Compound; Symmetry; Case; Theory; Remark; γ_surf [J/m2]
HgTl (110); Pm-3m; 5.3 Å thick film; hybrid DFT (HSE06); doubtful: it includes the strain energy of another functional's geometry; 0.26
Ta2RuN3; P-62m; (10-10) surface, 17.7 Å film; HSE12; doubtful: it includes the strain energy of another functional's geometry; 3.37
Ni3Al (001); Pmmn; 4.3 Å thick film; HSEsol; doubtful: it includes the strain energy of another functional's geometry; 2.25
GdZnAsO; P4/nmm; (100) surface, 5.9 Å film; DFT (r2SCAN); -; 1.11
Ta3Te4 (0001); P6_3/m; 8.9 Å thick film; MACE-MPA-0 (machine-learned potential); -; 0.52
AlAsO4 (100); P2_1; 13.3 Å thick film; DFT (PBEsol); doubtful: a missing or small moment may come from starting with too little spin, or none; 1.89
Ti3TaNb2Ru6 (10-10); P-3m1; 11.4 Å thick film; DFT (PBEsol); -; 2.62
CoAgAl2 (100); I-4m2; 5.5 Å thick film; PET-OMat-S (machine-learned potential); -; 1.43